1. InGaO3 II, conduction electrons: r2SCAN+SOC absolute Seebeck coefficient S(T = 600 K) at doping level N = 1e+18 cm⁻³ -393 uV/K, absolute Seebeck coefficient S(T = 600 K) at doping level N = 1e+19 cm⁻³ -203 uV/K, absolute Seebeck coefficient S(T = 600 K) at doping level N = 1e+20 cm⁻³ -68 uV/K
2. Cu2ZnSnS4 (I-42m), electrons: HSE06+SOC absolute Seebeck coefficient S(T = 900 K) at doping level N = 1e+18 cm⁻³ -438 uV/K, absolute Seebeck coefficient S(T = 900 K) at doping level N = 1e+19 cm⁻³ -250 uV/K, absolute Seebeck coefficient S(T = 900 K) at doping level N = 1e+20 cm⁻³ -124 uV/K
3. half-Heusler TbNiSb: r2SCAN (remark: signs depend on the cell's orientation) frequency-doubling coefficient d14 -207 pm/V
4. orthorhombic BaNb2O6 (#20): r2SCAN (remark: signs depend on the cell's orientation) 63 component of the linear electro-optic tensor r -12.3 pm/V, 52 component of the linear electro-optic tensor r -2.31 pm/V, 41 component of the linear electro-optic tensor r -0.11 pm/V